Simulation summary

Q: What does rev-vdW-DF2 with HSE06 band edges give for an Y atom occupying a Hf lattice site in CdI2-type HfS2 (chemical potentials referenced to the elemental phases) (remark: not checked against measurements)?
A: The energy of defect formation with the Fermi level at the gap centre is -0.19 eV and the lowest-formation-energy charge state at midgap is -1 e.

Q: What does ωB97M-V//PBE0-D3(BJ) give for the gas-phase reaction Al(CH3CH(CH2)CH3)2Cp → Al(CH3CH(CH2)CH3)Cp + CH3CH(CH2)CH3 (remark: not checked against measurements)?
A: The molar reaction enthalpy at 298 K is 319.3 kJ/mol.